DFT results

At the HSE06 on r2SCAN geometries level, an In atom (neighbours O at 2.09, 2.10, 2.13, 2.25, 2.33 and 2.56 Å; nearest metal Zn at 3.21 Å; 3.46 Å from the defect) at interstitial H (charge 0; as H on metal; nearest metals Zn at 1.6 Å, Zn at 2.1 Å, Zn at 2.8 Å, Zn at 3.2 Å and In at 3.3 Å) in amorphous In-Ga-Zn-O (In:Ga:Zn = 1:1:2) (remark: a learned potential made the glass; the structure isn't a minimum in HSE06; this form is never the stable one in HSE06) shows an atomic s spin population ρs in the PAW sphere of -0.001 electrons, a np↑ − np↓ within the atomic PAW sphere of -0.001 electrons and an atomic d spin population ρd within the PAW radius of 0.000 electrons.